DFT results

compound & symmetry & case & theory & remark & result & observed \\
\hline
Ag$_{10}$Zn$_{2}$AsP & I4/mmm, tetragonal & - & r2SCAN+SOC & - & volume 17.9 A^3/atom & - \\
Zr$_{2}$PdAl$_{3}$ & R$\bar{3}$m, rhombohedral & Ti atom occupying a Zr lattice site, substituted fraction x = 1/8 & DFT-LDA & - & density of electronic states g(E) within roughly 0.4 eV on either side of the Fermi level 0.880 states/eV per atom & - \\
CdO & P63mc & neutral Cd vacancy (site 1 of 2), 32-atom cell, O-rich & GGA-PBEsol & - & formation energy 3.00 eV & - \\
Ruddlesden-Popper Ba2ZrO4 & I4/mmm & Cs substituting for Ba, 1 in 10 & r²SCAN & - & energy of substitution 4.79 eV & - \\
NbPd$_{2}$ & Immm, orthorhombic & Zn atom occupying a Pd lattice site, substituted fraction x = 1/18 & r²SCAN & - & density of electronic states g(E) within roughly 0.4 eV on either side of the Fermi level 0.582 states/eV per atom & - \\
PtZn3 & I4/mmm & (100) surface, 9.3 Å film & HSE & doubtful: it includes the strain energy of another functional's geometry & γ$_{surf}$ 1.38 J/m^2 & - \\
Au$_{7}$Ag$_{2}$ & P$\bar{3}$1m, trigonal & neutral Ar interstitial, 27-atom cell, Au-rich growth conditions & HSE & doubtful: it includes the strain energy of another functional's geometry & formation energy 8.77 eV & - \\
Sr$_{2}$MgP$_{2}$ & Cmc2$_{1}$, orthorhombic & - & GGA-PBEsol & - & electron effective mass m* 0.36 m₀ & - \\
V2GaC & P63/mmc & Ta substituting for V, 25% Ta & TM & - & density of electronic states g(E) within roughly 0.4 eV on either side of the Fermi level 0.535 states/eV per atom & - \\
(11$\bar{2}$0) GaAl$_{3}$PSb$_{3}$ surface & R3m, rhombohedral & 4.2 Å thin film & GGA-PBEsol & - & γ$_{surf}$ 0.49 J/m^2 & - \\
In$_{2}$GaP$_{2}$Sb & Cm, monoclinic & - & GGA-PBEsol & - & volume 26.2 A^3/atom & - \\
Sc6PAs5 & C2/m & (010) surface, 17.1 Å film & SG4 & doubtful: it includes the strain energy of another functional's geometry & γ$_{surf}$ 1.49 J/m^2 & - \\
K$_{2}$HfH$_{4}$F$_{2}$ & Amm2, orthorhombic & - & GGA-PBEsol & doubtful: the cell and its end members may not have kept one structure & K$_{2}$HfH$_{6}$–K$_{2}$HfF$_{6}$ mixing energy (P$\bar{6}$2m endmembers as reference) -6.355 meV per atom & - \\
BaCaF2 & R-3m & - & GGA-PBEsol & - & E$_{f}$ -2.90 eV/atom & - \\
InAlN2 & Cm & Sb substituting for N (site 2 of 6), 1 in 16 & DSH & - & calculated max. energy gap near E$_{F}$ 0.564 eV; calculated gap between the highest occupied and lowest unoccupied levels 0.564 eV & Al0.5In0.5N (alloy, wurtzite, P63mc): optical gap = 2.56 eV (film, sputtered on sapphire, degenerate n-type 10^20-10^21 cm-3, Burstein-Moss shifted) \\
WMo$_{2}$Ge$_{4}$Si$_{2}$ & Fmm2, orthorhombic & - & r²SCAN & - & density of electronic states g(E) within roughly 0.2 eV on either side of the Fermi level 0.110 states/eV per atom & - \\
Cd$_{2}$Hg$_{5}$Te$_{7}$ & I$\bar{4}$m2, tetragonal & In atom occupying a Hg lattice site (site 1 of 3), substituted fraction x = 1/10 & r²SCAN & doubtful & energy of substitution -0.07 eV & - \\
Ta5Mo2 & C2/m & (001) surface, 7.2 Å film & optB88-vdW & - & density of electronic states g(E) within roughly 0.2 eV on either side of the Fermi level 1.129 states/eV per atom & - \\
(001) PtAu$_{8}$ surface & I4/mmm, tetragonal & 6.1 Å thin film & EV93 & - & calculated band-gap energy 0.00 eV & - \\
Mg$_{9}$InSn$_{2}$ & P4/mmm, tetragonal & neutral In-on-Sn antisite defect, supercell size: 24 atoms, reference: pure elements & PET-MAD-S 1.6 (machine-learned potential) & - & formation energy 0.12 eV & - \\
LaY$_{2}$In & I$\bar{4}$m2, tetragonal & - & r²SCAN & - & lattice parameter a 4.822 angstrom; unit-cell parameter c 10.34 angstrom & - \\
In$_{2}$GeGa$_{2}$Te$_{5}$ & Cm, monoclinic & - & MS1 & - & density of electronic states g(E) within roughly 0.4 eV on either side of the Fermi level 0.345 states/eV per atom & - \\
(11$\bar{2}$0) CaAl2Si2-type BaMg$_{2}$As$_{2}$ surface & - & 8.9 Å thin film & DFT-LDA & - & ionization potential 3.95 eV & - \\
(11$\bar{2}$0) La$_{2}$LuScO$_{6}$ surface & P$\bar{6}$m2, hexagonal & 5.6 Å thin film & HISS & - & electron affinity 1.21 eV & - \\
CuZnBi & Cmcm & sheet, 2 layers & DFT-LDA & - & density of electronic states g(E) within roughly 0.2 eV on either side of the Fermi level 0.262 states/eV per atom & - \\
PdF$_{4}$ & Cmce, orthorhombic & freestanding sheet, 3-layer slab & rev-vdW-DF2 & - & WF 9.27 eV & - \\
(10$\bar{1}$0) Nb$_{2}$Mn$_{3}$Al surface & P6$_{3}$/mmc, hexagonal & 12.5 Å thin film & HSE & doubtful & WF 4.22 eV & - \\
Ta2VC2 & R-3m & - & HSE & - & density of electronic states g(E) within roughly 0.2 eV on either side of the Fermi level 0.272 states/eV per atom & - \\
4H-Ag & - & substitutional Ga (site 2 of 2), 6.25% Ga-doped & r²SCAN & - & density of electronic states g(E) within roughly 0.4 eV on either side of the Fermi level 0.303 states/eV per atom & - \\
VMoO5 & P4/n & Fe substituting for V, 1 in 4 & r²SCAN & - & total spin moment per cell 7 Bohr magnetons; largest on-site spin moment 3.736 Bohr magnetons & - \\
Sr$_{2}$Bi$_{2}$O$_{2}$S$_{3}$ & C2/m, monoclinic & - & HISS & - & calculated minimum direct band gap 2.432 eV & - \\
Pt8Ag & I4/mmm & neutral Pt vacancy (next to 2 Ag and 8 Pt), 27-atom cell, Pt-rich & HSE & doubtful: it includes the strain energy of another functional's geometry & formation energy 0.96 eV & - \\